{"formula": "Al single atom + V_S(top) + V_S(bottom), nearest pair, in free-standing 1T-HfS₂ monolayer", "case": "at the transition state for passing through", "xc": "r2SCAN+rVV10", "magnitude of z relative to the sheet midplane [angstrom]": 0.00, "QTAIM charge of Al [e]": 0.38, "minimum Al–Hf distance [angstrom]": 2.61, "E_def(sheet) [eV]": 1.67}
{"formula": "lithium metaniobate", "sg": "No. 161", "case": "LiNbO3-type structure, in compression along [2-1-10], other stresses relaxed", "xc": "DFT-r2SCAN", "ε_trans (⊥ load, ⊥ [01-10]) at ε_axial = −12% [%]": 3.2, "ε_trans (⊥ load, ⊥ [01-10]) at ε_axial = −14% [%]": 3.9, "ε_trans (⊥ load, ⊥ [01-10]) at ε_axial = −16% [%]": 4.7}
{"formula": "K adatom on free-standing O-doped 1H-MoTe₂ monolayer (one upper-face Te replaced by O)", "case": "where it lands from above", "xc": "r2SCAN+rVV10", "QTAIM charge of K [e]": 0.88, "site-projected moment of K (Hirshfeld scheme) [μ_B]": 0.00, "total spin magnetic moment [μ_B]": 1, "minimum K–O distance [angstrom]": 2.49}
{"formula": "reaction Sc(CH3CH(CH2)CH3)I2* → Sc(CH3C(CH2)CH3)I2* + H* on Al/Sc-terminated Al3Sc(111)", "xc": "harmonic transition-state theory on optB88-vdW//rev-vdW-DF2", "remark": "the same calculation in rev-vdW-DF2 missed its lab check on barriers; the barrier may be too low, as DFT didn't follow the whole path", "log10 of the forward rate constant in s⁻¹ at 200 °C": 7.4, "log10 of the forward rate constant in s⁻¹ at 300 °C": 8.4, "log10 of the forward rate constant in s⁻¹ at 400 °C": 9.1, "log10(k_rev/s⁻¹) at 300 °C, per site at unit coverages": 6.8}
{"formula": "amorphous InGaZnO₄ quenched at 3 K/ps", "case": "O atom (bonded to 2 In and 3 Zn; to 2 In and 2 Zn without the defect; 3.58 Å from the defect) at interstitial H (charge -1; as a hydroxyl; nearest metals Ga at 2.4 Å, Ga at 2.4 Å, Zn at 2.5 Å, In at 3.1 Å and In at 3.2 Å)", "xc": "HSE06 on r2SCAN geometries", "remark": "such values missed their lab check; a learned potential made the glass; metals trap two of the electrons, and in HSE06 such forms are almost never as stable as charge +1; includes a lasting rearrangement of the glass; the sign means little, as η is near 1", "C_Q (e²qQ/h) of ¹⁷O [MHz]": 2.05}
{"formula": "[Pt(C₂H₈N₂)(H₂O)₂]²⁺ dissolved in water", "case": "square planar, singlet, ligand bound by 2 amine N; ligand, in any protonation state: ethylenediamine", "xc": "ωB97M-V/SMD//B3LYP-D4 with 12 explicit outer waters", "total charge on the outer waters from IAO population analysis [e]": 0.42}
{"formula": "regular In–O bond near the interface between amorphous InGaZnO₄ and amorphous SiO₂ on top of it", "case": "1.8 Å into the amorphous InGaZnO4 from interface 1, total charge 0, reaction: In-O + H2 → In-H + H-O", "xc": "r2SCAN+rVV10 + transition-state theory with a kT/h prefactor", "remark": "one path at one site in one model; not checked against measurements", "log10(k_f/s⁻¹) with zero-point energy correction at 125 °C": 10.4, "log10(k_f/s⁻¹) with zero-point energy correction at 400 °C": 11.7}
{"formula": "gas-phase reaction [Al(NCO)3]2 → 2 Al(NCO)3", "xc": "a collision-limit estimate on CCSD(T)//PBE0-D3(BJ)", "remark": "not checked against measurements", "upper bound on log10(k∞/s⁻¹) at 200 °C": -2.0, "upper bound on log10(k∞/s⁻¹) at 300 °C": 1.8, "upper bound on log10(k∞/s⁻¹) at 400 °C": 4.5}
{"formula": "gas-phase electron–GaH₃(PH₃) collision process yielding the GaH₂(PH₃)⁺ fragment ion, a neutral H atom and 2 free electrons", "xc": "ωB97M-V//ωB97X-D3(BJ)", "remark": "not checked against measurements", "reaction threshold energy from thermochemistry at 0 K [eV]": 9.32}
{"formula": "clean In₂O₃(111), bixbyite (D5_3) structure", "case": "reaction In* + 3 iPrOH(g) → In vacancy holding 3 H + In(OiPr)3(g) at a top In atom (originally bonded to 5 O), 1.78 nm² cell", "xc": "r2SCAN+rVV10", "remark": "this method missed its lab check on which materials etch", "overall reaction energy per atom removed [eV]": 1.34}
{"formula": "CH₂CO on the (10-15) surface of ruthenium", "xc": "r2SCAN+rVV10//rev-vdW-DF2", "remark": "the same calculation in rev-vdW-DF2 missed its lab check", "energy of adsorption (negative = exothermic) [eV]": -2.70, "formation energy referenced to gas-phase CH₄, H₂O and H₂ [eV]": 1.59}
{"formula": "4H-carborundum", "sg": "No. 186", "case": "vanadium substitutional on Si, 4H polytype, quasi-cubic (k) Si site, charge +1", "xc": "DFT-r2SCAN", "radial distance R of the 4 nearest C atoms from V [angstrom]": 1.93, "V–C bond-stretching stiffness for each of the 4 C atoms closest to V [eV/Å²]": 12.7}
{"formula": "wurtzite Al0.67Sc0.33N with B on 16.7% of the cation sites", "case": "stress-free, one quasi-random Al24Sc16B8N48 cell, single domain", "xc": "DFT-HSE06", "remark": "not checked against measurements", "elastic tensor component C11 [GPa]": 295, "elastic tensor component C12 [GPa]": 152, "elastic tensor component C13 [GPa]": 125, "elastic tensor component C33 [GPa]": 205, "elastic tensor component C44 [GPa]": 100}
{"formula": "aluminium nitride", "case": "K substitutional on Al (K_Al), in its lowest form at each charge", "xc": "DD-r2SCAN", "remark": "not checked against measurements", "lowest principal value of the defect elastic dipole, q = -1, Fermi energy at the valence-band maximum (expansion positive) [eV]": 13.2, "elastic dipole tensor, middle principal component, q = -1, E_F at VBM, positive if the defect expands the lattice [eV]": 26.0, "largest eigenvalue of the defect force-dipole tensor at charge -1, with the Fermi level at the valence band edge (positive when the defect expands the lattice) [eV]": 28.1}
{"formula": "Al₂O₃ (amorphous, 7.2 surface OH per nm²)", "case": "Nb atom (bonded to 5 Cl, and to O of the surface) of intact adsorbed NbCl5, coverage 0.90 per nm²", "xc": "r2SCAN ΔSCF on r2SCAN+rVV10 geometries", "remark": "its lab check passed, but had no case like this; one small patch, and a learned potential made the glass; the surface is metastable, as it has a lower form; its calibration, in a metal, may not carry over; less sure, as electrons probably drifted into a level that the hole pulls down; less sure for a transition metal in a compound", "Nb 3d5/2 BE (vs. E_vac of the adsorbate-free surface, one-point calibration to experiment) [eV]": 213.06}
{"formula": "bare Ir(111)", "case": "surface Ir atom (bonded to H and 9 Ir; level with the adsorbate-free surface's top heavy atom; one of 2 alike) beside reacted SiHMe3 (split into C3H9Si (on Ir) and H (on Ir)), coverage 0.98 per nm²", "xc": "RPBE ΔSCF on r2SCAN+rVV10 geometries", "remark": "its lab check passed, but had no case like this; other products may be lower", "iridium 4f7/2 electron binding energy below the Fermi level after calibration against a single experimental peak [eV]": 60.32, "Ir 4f7/2 core-level shift with respect to the substrate line [eV]": -0.49}